Calculated properties

## C38H40Cl6N6O2S2 (P-1), pressure: 1 GPa
r2SCAN+D3(BJ) results
remark: doubtful
electron band mass: 0.94 mₑ